Calculated properties

Q: What does HSE06 give for As_Si in beta-silicon nitride (No. 176) (charge -2, spin 1/2, about C1 symmetry, nucleus: N with 2 Si at 1.71 Å and 1 As at 1.91 Å, 1.91 Å from the atom with the most spin) (remark: this charge is never the stable one)?
A: The isotropic ¹⁴N hyperfine coupling a is 0.97 MHz, the axial ¹⁴N hyperfine coupling b (A∥ = a + 2b) is 2.44 MHz, the quadrupole coupling eQVzz/h of ¹⁴N is -3.01 MHz, the field-gradient asymmetry η is 0.63, the net spin on the atom (in its Voronoi cell) is 0.048 electrons and the net s spin on the atom (in its PAW sphere) is 0.001 electrons.